compound; symmetry; system; method; remark; result
bare Cu(111) slab; -; SiH3(NSi2H6) adsorbed, 0.88 nm² surface unit cell; r²SCAN+rVV10; -; molecular adsorption energy, E(surface + molecule) − E(surface) − E(molecule) -1.33 eV
binding of NCS⁻ to [TaO(OH)3(H2O)2] in water with uptake of one H⁺ to form [Ta(NCS)(OH)4(H2O)] and H2O; -; ligand, in any protonation state: thiocyanate; r²SCAN-D4/SMD//B3LYP-D4 with 12 explicit outer waters; not checked against measurements, and ωB97M-V/SMD's mean absolute error on binding constants is 1.8 log units; logarithm of the equilibrium constant (log_10 K) at 25 °C 6.1
[Zn(C2H7NO)(H2O)4]²⁺(aq); -; "octahedral, singlet, ligand bound by 1 alcohol OH and 1 amine N, protonated at coordinated alcohol O; ligand, in any protonation state: ethanolamine"; ωB97M-V/SMD//B3LYP-D4 with 12 explicit outer waters; -; sum of IAO charges on the outer-shell water molecules 0.44 e
OH-terminated amorphous InGaZnO4 (6.9 OH nm⁻²); -; "C atom (in a molecule with no bond to the surface; bonded to H, 2 C and Ru; one of 8 alike) of intact adsorbed Ru(EtCp)2, θ = 0.86 nm⁻²"; PBEsol ΔSCF on r²SCAN+rVV10 geometries; "not checked against measurements; one small patch, and a learned potential made the glass; the surface is metastable, as it has a lower form"; core-level C 1s binding-energy shift (relative to C bonded to H, 2 C and Ru in gaseous Ru(EtCp)2, 1.43, 1.43 and 2.18 Å from its heavy neighbours) -0.60 eV
an adlayer of cod on Rh(111); -; 1.57 nm² cell, cod: 1,5-cyclooctadiene; r²SCAN+rVV10//rev-vdW-DF2; "not checked against measurements; the slab's lower magnetic state isn't used"; "average adsorption energy per adsorbate at a coverage of 0.6 nm⁻² (negative if bound) -2.63 eV; average adsorption energy per adsorbate at a coverage of 1.3 nm⁻² (negative if bound) -2.50 eV; average adsorption energy per adsorbate at a coverage of 1.9 nm⁻² (negative if bound) -2.39 eV; average adsorption energy per adsorbate at a coverage of 2.5 nm⁻² (negative if bound) -2.08 eV; average adsorption energy per adsorbate at a coverage of 3.2 nm⁻² (negative if bound) -1.89 eV"
amorphous SiO2 surface with an OH density of 4.1 nm⁻²; -; "(cyclopentadienyl)tris(dimethylamido)hafnium adsorbed on a full inhibitor layer of (dimethylamino)trimethylsilane (bound by SiMe3(NMe2) + H* → SiC3H9* + C2H7N; 2.8 per nm²), less one molecule per cell,, 1.45 nm² surface unit cell"; ωB97M-V//r²SCAN+rVV10; "not checked against measurements; one patch of a glass that a learned potential made; the slab has a lower form"; molecular adsorption energy, E(surface + molecule) − E(surface) − E(molecule) -0.85 eV
gaseous SiMe2(iBu); -; name: isobutyldimethylsilicon; ωB97M-V//ωB97X-D3(BJ); -; adiabatic electron affinity Eea 1.02 eV
gas-phase reaction W(CH3)6 → W(CH2)(CH3)4 + CH4; -; -; transition-state theory on ωB97M(2)//PBE0-D3(BJ) with Lindemann falloff; the same calculation in ωB97M-V missed its lab check on main-group rates; log₁₀ of the unimolecular rate constant k_uni (s⁻¹) at 300 °C in 100 Pa of N2 1.2
6.25 cat.% La-doped tetragonal ZrO2 (P42/nmc) with 1.56% compensating plus 3.12% uncompensated vacancies on the O sites; -; fully relaxed, single Zr30La2O61 SQS; HSE06; not checked against measurements; "shortest edge length of the pseudo-cubic unit cell 5.107 Å; length of the middle pseudocubic axis 5.111 Å; longest cell edge in the pseudocubic setting 5.220 Å"
GaF3(01-12) at its fivefold site; -; reaction Ga* + 3 F* + 3 Sn(acac)2(g) → Ga vacancy + Ga(acac)3(g) + 3 SnF(acac)(g) at a top Ga atom (originally bonded to 5 F), 2.01 nm² cell; ωB97M-V//r²SCAN+rVV10; r2SCAN+rVV10 missed its lab check on which materials etch; energy of the overall reaction per atom removed 2.73 eV
unimolecular decomposition GeH2FCl⁻ → Cl⁻ + GeH2F in vacuum; -; -; ωB97M-V//ωB97X-D3(BJ); not checked against measurements; ΔE of dissociation at 0 K 1.24 eV
H_i defect in amorphous Ga-Zn oxide, cation ratio Ga:Zn = 5:1; -; sample average; HSE06; "a learned potential made the glass; the activation energy is too high, to judge by measurements"; Em (long-range, from the deepest site), q = +1 1.40 eV
AlCl on Mo(321); -; -; detailed balance with unit sticking on optB88-vdW//rev-vdW-DF2; the same calculation in rev-vdW-DF2 missed its lab check on binding energies; "log10 of the rate constant for desorption in s⁻¹ at 200 °C -20.1; log10 of the rate constant for desorption in s⁻¹ at 300 °C -13.8; log10 of the rate constant for desorption in s⁻¹ at 400 °C -9.4"
[Cd(NO3)(H2O)5]⁺(aq); -; "distorted pentagonal bipyramidal, singlet, ligand bound by 2 O; ligand, in any protonation state: nitrate"; ωB97M-V/SMD//B3LYP-D4 with no outer waters; -; "highest occupied molecular orbital (HOMO) energy -10.408 eV; LUMO energy (may be a diffuse state) 0.318 eV; ΔE_solv (continuum model) -412.4 kJ/mol; dipole moment about the center of mass 18.38 D"
ReCoB; Pnma; relaxed using the r2SCAN functional, b the shortest axis and c the longest; r2SCAN; -; "ρ₀λ product along a (constant mean free path approximation) 23.5 ×10⁻¹⁶ Ω m²; (ρ₀λ)_b, constant mean free path 8.40 ×10⁻¹⁶ Ω m²; ρλ along the c axis at constant λ 16.6 ×10⁻¹⁶ Ω m²; resistivity-mean free path product ρλ in the constant-λ approximation (from the orientationally averaged conductivity) 13.5 ×10⁻¹⁶ Ω m²"
S–Cd pair (neutral atoms, isolated); -; lowest electronic state obtained, classical binary collision, repulsive part of the potential only, energy in the centre-of-mass frame; scalar-relativistic MP2; not checked against measurements; "transport cross-section σtr at E = 100 eV 3.84 Å²; transport cross-section σtr at E = 300 eV 2.38 Å²; transport cross-section σtr at E = 1000 eV 1.27 Å²; transport cross-section σtr at E = 3000 eV 0.614 Å²"